r2SCAN predicts that A-type samarium oxide has a mean phonon frequency (Sm) of 144 cm-1 and a mean phonon frequency (O) of 386 cm-1. r2SCAN gives reidite-type hafnium silicate a mean phonon frequency (Hf) of 166 cm-1, a mean phonon frequency (Si) of 560 cm-1 and a mean phonon frequency (O) of 533 cm-1. r2SCAN gives Ba4O12Ta2W (R3m) a mean phonon frequency (Ba) of 107 cm-1, a mean phonon frequency (Ta) of 181 cm-1, a mean phonon frequency (W) of 188 cm-1 and a mean phonon frequency (O) of 414 cm-1. r2SCAN+rVV10 gives BiSb2Te3 (P-3m1) a mean phonon frequency (Bi) of 68 cm-1, a mean phonon frequency (Sb) of 94 cm-1 and a mean phonon frequency (Te) of 90 cm-1. r2SCAN predicts that Ag2CuPS4 (I-4) has a mean phonon frequency (Ag) of 66 cm-1, a mean phonon frequency (Cu) of 112 cm-1, a mean phonon frequency (P) of 375 cm-1 and a mean phonon frequency (S) of 259 cm-1. r2SCAN gives lithium barium phosphate (LiBaPO4) (P31c) a mean phonon frequency (Li) of 459 cm-1, a mean phonon frequency (Ba) of 96 cm-1, a mean phonon frequency (P) of 640 cm-1 and a mean phonon frequency (O) of 476 cm-1. r2SCAN+rVV10 gives CdC2H3PO3·H2O (Pmn21) a mean phonon frequency (Cd) of 121 cm-1, a mean phonon frequency (H) of 1636 cm-1, a mean phonon frequency (C) of 744 cm-1, a mean phonon frequency (P) of 602 cm-1 and a mean phonon frequency (O) of 456 cm-1. r2SCAN+U predicts that nickel manganite (NiMn2O4) (Imma) has a mean phonon frequency (Ni) of 235 cm-1, a mean phonon frequency (Mn) of 271 cm-1 and a mean phonon frequency (O) of 446 cm-1.